Calculated properties

formula	space group	case	method	remark	result
ScTi9N9	No. 2	-	r²SCAN	-	formation energy -1.9 eV/atom
Mn3O5	P-1	-	r²SCAN+U	-	formation energy -1.9 eV/atom
HoRh2Si2(001) surface	No. 139	Ho termination above Si and, on the other side, Si termination above 2 Rh	r²SCAN	-	mean surface energy 1.71 J/m²; mean tensile surface stress averaged over directions -0.1 N/m
Mg2C3	C2/m	neutral C vacancy, site 4i at 0.2 0 0.24, C-rich	r²SCAN	-	change of net moment 0.0 μB
Zr2Ni2GaBi(101) surface	No. 122	a half layer of Ni termination above ZrBi, Ni and ZrGa, from the bulk band edges	HSE	-	ionization potential 4.3 eV
wurtzite AlN	-	Ga–Sc complex (Ga_Al–Sc_Al)	r²SCAN	at or just beyond a band edge in HSE06	transition level above valence band (0/-1) 5.12 eV
Cu2Ga2TeS3	No. 5	N at the Te position, at the defect's most favorable μ limit	r²SCAN with HSE06 band edges	-	formation energy with Fermi level in mid gap 1.75 eV
AgMoO2(PO4)	No. 14	native Ag interstitial	r²SCAN with HSE06 band edges	further charges may be stable	zero phonon line (hole capture at charge 0) 2.53 eV; relaxation energy (hole capture at charge 0) 0.62 eV; mean phonon energy (hole capture at charge 0) 90 meV; classical barrier to nonradiative capture (hole capture at charge 0) 1.45 eV; emission peak if radiative (hole capture at charge 0) 1.91 eV; emission width at 300 K (hole capture at charge 0) 0.57 eV
PbTiO3	No. 15	Tl at the Pb position	DD-RSH-CAM	-	transition level above valence band (+1/-1) 1.49 eV; transition level below conduction band (+1/-1) 3.26 eV
RbAuO	I4/mmm	(001) surface, ending in RbAuO over RbAuO	r²SCAN	-	outer atoms move out from slab middle (Rb) -0.03 Å; outer atoms move out from slab middle (Au) -0.06 Å; outer atoms move out from slab middle (O) -0.07 Å
Y2Au2In(100) surface	No. 127	a half layer of In termination above Au	r²SCAN	-	surface energy 1.2 J/m2
PrFeGe3(101) surface	No. 107	Pr termination above Ge	r²SCAN	-	work function 2.5 eV
MnSeO4·5H2O(01-1) surface	No. 2	H (out of OH2) termination above H, O, OH (out of O2H), H, O (out of O2H), O, SeH2, OH (out of OH2) and H, from the bulk band edges	r²SCAN+U+rVV10	-	ionization potential 5.6 eV
stibioclaudetite (SbAsO3)	P21/c	interstitial H	r²SCAN+rVV10 with HSE06 band edges	-	zero phonon line (hole capture at charge -1) 2.93 eV; relaxation energy (hole capture at charge -1) 1.82 eV; emission peak if radiative (hole capture at charge -1) 1.11 eV; emission width at 300 K (hole capture at charge -1) 0.75 eV
Ca2Al2Hf2O9	Pbcn	interstitial H, in the growth that favours it most	r²SCAN with HSE06 band edges	further charges may be stable	formation energy with Fermi level at valence band top (charge +1) -2.24 eV; formation energy with Fermi level at valence band top (charge -1) 6.50 eV
SnGeTe2	No. 160	-	r²SCAN+rVV10	-	volume 31 Å³/atom
SrCuSn2(100) surface	No. 63	SrCuSn2 termination above SrCuSn2	r²SCAN	-	tensile surface stress averaged over directions 0.7 N/m
K2TiO3	No. 63	Ba at the K position	r²SCAN with HSE06 band edges	further charges may be stable	unpaired electrons (charge +1) 0.00; unpaired electrons (charge 0) 1
Sr2AlGeP	P21/m	Ge on P's site	r²SCAN+rVV10 with HSE06 band edges	-	unpaired electrons (charge 0) 1; unpaired electrons (charge -1) 0.00
phenacite-type Ge3N4	-	Cr at the Ge position	r²SCAN with HSE06 band edges	-	emission width at 300 K (electron capture at charge +1) 0.55 eV
rutile SnO2	-	interstitial P (P_i) diffusion, 3+ charge state	HSE	At the lowest form or the saddle a carrier is only weakly bound, and spreads over much of the supercell	migration barrier (along [0 0 1]) 1.85 eV
La4MnOS6	P63mc	(11-20) surface, ending in S over LaS and La2MnOS2	r²SCAN	-	calculated gap at face 1.94 eV
Th2AlH4(310) surface	No. 140	H termination above Th	r²SCAN	-	tensile surface stress averaged over directions 1.3 N/m
tetragonal WSi2	I4/mmm	dilute Rh solute	r²SCAN	it replaces W	heat of solution at saturation 1.71 eV; change of volume -0.3 Å³ per solute atom
CaSnP(100) surface	No. 129	a half layer of CaSnP termination above CaSnP	r²SCAN+rVV10	-	work function 3.8 eV
RuAsTe	No. 14	Ru vacancy defect, at the defect's most favorable μ limit	r²SCAN with HSE06 band edges	further charges may be stable	formation energy with Fermi level at valence band top (charge 0) 2.07 eV; formation energy with Fermi level at valence band top (charge -1) 2.88 eV; formation energy with Fermi level at valence band top (charge -2) 3.91 eV; formation energy with Fermi level at valence band top (charge -3) 5.74 eV; formation energy with Fermi level at valence band top (charge -4) 7.73 eV
La6Ti3S14	P3	(10-10) surface, ending in S over S, La, TiS and LaS, from the bulk band edges	r²SCAN	-	ionization potential 4.3 eV
TbOCl	P4/nmm	(001) surface, ending in Cl over Tb, from the bulk band edges	HSE	4f levels left out	electron affinity 1.9 eV
Li2O	Fm-3m	N on O's site, in the growth that favours it most	r²SCAN with HSE06 band edges	-	formation energy with Fermi level in mid gap 1.10 eV
alpha-Al2O3	-	Ge–vacancy complex (Ge_Al–v_O)	PBE0	Ge_Al–v_O can rearrange into a lower defect	transition level above valence band (+3/+1) 2.71 eV; transition level above valence band (+1/0) 6.09 eV; transition level above valence band (0/-1) 6.38 eV; transition level above valence band (-1/-2) 7.05 eV
orthorhombic antiperovskite Ca3GeO(001) surface	No. 62	2 Ca termination above Ca, from the bulk band edges	r²SCAN	The ionisation energy lies outside the usual range, so it may be wrong	electron affinity 1.3 eV
OsAl	Pm-3m	(110) surface, ending in OsAl over OsAl	r²SCAN	-	tensile surface stress averaged over directions 4.1 N/m